According to DFT-PBEsol, hexagonal La3MnGaS7 (P63) (remark: not the ground state) has a largest single-site spin moment (m_max) of 4.177 μB.